Simulation summary

Task: estimate the PBEsol result for MgZn2O3 (space group P3m1, no. 156).
Answer: a-axis length 3.255 angstrom and lattice parameter c 15.52 angstrom